formula & symmetry & method & result \\
\hline
K$_{5}$H$_{4}$F & Immm, No. 71 & PBEsol+D3 & volume 20.7 Å³ per atom \\
Sr$_{2}$Hf$_{3}$S$_{8}$ & C2/m, No. 12 & r²SCAN & lowest optical phonon at the zone centre (negative if imaginary) 60.72 cm⁻¹; mean electronic relative permittivity 5.628; long-wavelength refractive index (mean over directions) 2.372 \\
As$_{2}$OSe$_{2}$ & C2/m, No. 12 & rVV10 & highest zone-centre vibration of the computed cell 599.2 cm⁻¹ \\
CaAg$_{2}$GaS$_{4}$ & I$\bar{4}$2m, No. 121 & vdW-DF3-opt2 & formation energy -0.87 eV per atom \\
TiSe$_{2}$ & P6$_{3}$mc, No. 186 & optB88-vdW & density of states within about 0.2 eV of the Fermi level 0.348 states/eV per atom \\
LiNi$_{4}$Sb & F$\bar{4}$3m, No. 216 & GGA-PBEsol & volume 12.5 Å³ per atom \\
NdNi4In & F-43m & LDA+U & magnetic moment 0.50 μB per atom \\
Ti$_{3}$AlN & P4/mbm, No. 127 & HSE & density of states within about 0.4 eV of the Fermi level 0.569 states/eV per atom \\
CdSrO2 & R-3m, rhombohedral & GGA-PBEsol & shear modulus (Hill average) 40.55 GPa; Young's modulus (Hill average) 108.8 GPa; elastic constant C11 179.6 GPa; elastic constant C12 96.49 GPa; elastic constant C13 77.59 GPa \\
ScTi$_{5}$ & P$\bar{6}$2m, No. 189 & GGA-PBEsol & density of states within about 0.4 eV of the Fermi level 1.181 states/eV per atom \\
InAl$_{3}$P$_{3}$Sb & P3m1, No. 156 & r²SCAN+rVV10 & volume 23.7 Å³ per atom \\
CuAgCdSiS2Te2 & C2 & r²SCAN & hole mass (harmonic mean over directions) 0.517 m_e; highest zone-centre vibration of the computed cell 448.6 cm⁻¹; energy of mixing from Cu2CdSiS2Te2 and Ag2CdSiS2Te2 in the Fmm2 structure -1.423 meV/atom \\